Computed values

- Tc9Al10Ge8 [I4mm]: DFT-r2SCAN net magnetic moment μ 0.00 μB per atom
- (CO2)(TeF6) [P-1]: r²SCAN+rVV10 net magnetic moment μ 0.00 μB per atom
- BaLa2Fe2O7 [P42/mnm]: r²SCAN+U net magnetic moment μ 0.00 μB per atom
- MgIn9 [P-6m2]: r²SCAN+rVV10 net magnetic moment μ 0.00 μB per atom
- HfPt5Al [P4/mmm]: DFT-r2SCAN net magnetic moment μ 0.00 μB per atom
- Tl7Pb15Bi5O [R3m]: r²SCAN+rVV10 net magnetic moment μ 0.00 μB per atom
- Ag4Nb5MoO15F5 [P1]: r²SCAN+rVV10 net magnetic moment μ 0.00 μB per atom
- Pb2MgSe3 [P21/m]: r²SCAN+rVV10 net magnetic moment μ 0.00 μB per atom
- NaSr5Ca2MnMo7O32 [P2]: r²SCAN+rVV10 net magnetic moment μ 0.00 μB per atom
- Pt4Ag4Ga [P-3m1]: DFT-r2SCAN net magnetic moment μ 0.00 μB per atom
- YBi2Cu3O3Se3 [Pmmn]: DFT-r2SCAN net magnetic moment μ 0.00 μB per atom
- RbAlAs2S5 [P1]: DFT-r2SCAN net magnetic moment μ 0.00 μB per atom